Calculated properties

formula  symmetry  case  method  E_vac − E_VBM [eV]
Pt2S3Se  C2/m  two-dimensional (2D) nanosheet, N = 2 layers  HSEsol  6.29